## clean α-Al2O3(0001), surface Al atom (bonded to 3 O, and to F of the adsorbate; 0.3 Å above the adsorbate-free surface's top heavy atom) beside reacted CF3COOH (split into C2F3O2 (on Al) and H (on O)), adsorption density 0.73 nm⁻²
r²SCAN ΔSCF on r²SCAN+rVV10 geometries results
remark: its lab check passed, but had no case like this; other products may be lower
Al 2p3/2 core-level shift with respect to the substrate line: 0.40 eV
initial-state part of BE(Al 2p3/2) − BE(substrate Al 2p3/2): -0.10 eV
ΔBE_final(Al 2p3/2) vs. substrate peak: 0.50 eV